formula	system	theory	remark	thermochemical threshold energy at 0 K [eV]
gas-phase ion-pair formation e⁻ + Si(nPr)F2 → SiF2⁻ + nPr⁺ (rearranged) + e⁻	-	r2SCAN-D4//ωB97X-D3(BJ)	not checked against measurements	8.51
the gas-phase ion-pair formation e⁻ + Hdmamp → (CH3)2NCHC(CH3)2OH⁺ + H⁻ + e⁻	parent molecule: 1-dimethylamino-2-methyl-2-propanol	B2GP-PLYP-D3(BJ)//ωB97X-D3(BJ)	not checked against measurements	8.42
the gas-phase dissociative ionization e⁻ + CClI2 → CClI⁺ + I + 2 e⁻	-	ωB97M-V//ωB97X-D3(BJ)	not checked against measurements	10.30
gas-phase ion-pair formation e⁻ + SH(NMe2) → S(NMe2)⁺ + H⁻ + e⁻	-	B2GP-PLYP-D3(BJ)//ωB97X-D3(BJ)	not checked against measurements	9.99
gas-phase dissociative ionization e⁻ + HfCl3(acac) → HfCl2(acac)⁺ + Cl + 2 e⁻	acac: acetylacetonato	ωB97M-V//ωB97X-D3(BJ)	not checked against measurements	10.43
gas-phase EI fragmentation pathway GeCl2(CO) + e⁻ → [GeCl2]⁺ + CO + 2e⁻	-	CCSD(T)//ωB97X-D3(BJ)	not checked against measurements	10.26
electron-impact dissociative attachment of SnF3Cl gas forming SnF2Cl and F⁻	-	r2SCAN-D4//ωB97X-D3(BJ)	not checked against measurements	1.21
gas-phase dissociative ionization e⁻ + PGMEA → CH3OCH2CHCH3 + OAc⁺ (rearranged) + 2 e⁻	parent molecule: 1-methoxy-2-propyl acetate	ωB97M-V//ωB97X-D3(BJ)	-	11.48
gas-phase ion-pair formation e⁻ + RuCpMe(CO)2 → RuMe(CO)2⁺ + Cp⁻ + e⁻	-	r2SCAN-D4//ωB97X-D3(BJ)	not checked against measurements	9.58
the gas-phase dissociative ionization e⁻ + Sr(C5Me5) → Sr + C5Me5⁺ + 2 e⁻	-	PBE0-D3(BJ)//ωB97X-D3(BJ)	not checked against measurements	9.34
dissociative electron attachment to gas-phase CHBrI2 yielding CHI2⁻ + Br	-	CCSD(T)//ωB97X-D3(BJ)	not checked against measurements	0.52
gas-phase reaction e + SiH3Cl → SiH3 + Cl⁺ + 2e	-	CCSD(T)//ωB97X-D3(BJ)	not checked against measurements	17.50
gas-phase dissociative ionization e⁻ + SiCl2(NHMe2) → SiCl(NHMe2) + Cl⁺ + 2 e⁻	-	PBE0-D3(BJ)//ωB97X-D3(BJ)	not checked against measurements	17.36
gas-phase dissociative electron attachment e⁻ + SnMe3(SiH3) → SnMe2(SiH3) + CH3⁻	-	PBE0-D3(BJ)//ωB97X-D3(BJ)	not checked against measurements	2.88
gas-phase reaction e + ZnBrI → ZnBr + I⁺ + 2e	-	r2SCAN-D4//ωB97X-D3(BJ)	not checked against measurements	13.59
gas-phase dissociative ionization e⁻ + AlCl3(NHMe2) → AlCl3⁺ + HNMe2 + 2 e⁻	-	ωB97M-V//ωB97X-D3(BJ)	not checked against measurements	13.24
gas-phase dissociative ionization e⁻ + WCl5(NHMe2) → WCl4(NHMe2) + Cl⁺ + 2 e⁻	-	ωB97M-V//ωB97X-D3(BJ)	not checked against measurements	15.57
gas-phase dissociative electron attachment e⁻ + Te(vinyl)Cl → Te(vinyl) + Cl⁻	-	PBE0-D3(BJ)//ωB97X-D3(BJ)	not checked against measurements	-0.90
gas-phase electron–CCl3O collision process yielding the COCl2⁺ fragment ion, a neutral Cl atom and 2 free electrons	parent molecule: trichloromethoxy radical	CCSD(T)//ωB97X-D3(BJ)	not checked against measurements	10.77
gas-phase dissociative electron attachment e⁻ + Si(nPr)(OMe) → Si(OMe) + nPr⁻	-	CCSD(T)//ωB97X-D3(BJ)	not checked against measurements	3.01
dissociative electron attachment to gas-phase CHFI yielding CHI⁻ + F	-	PBE0-D3(BJ)//ωB97X-D3(BJ)	not checked against measurements	3.19
gas-phase dissociative ionization e⁻ + SiH2Ph → SiH2 + Ph⁺ + 2 e⁻	-	B2GP-PLYP-D3(BJ)//ωB97X-D3(BJ)	not checked against measurements	11.50
the gas-phase dissociative electron attachment e⁻ + MnOF → MnF⁻ + O	-	ωB97M-V//ωB97X-D3(BJ)	not checked against measurements; spin-contaminated	2.70
the gas-phase ion-pair formation e⁻ + TiCl3(OEt) → TiCl3⁻ + OEt⁺ (rearranged) + e⁻	-	r2SCAN-D4//ωB97X-D3(BJ)	not checked against measurements	8.77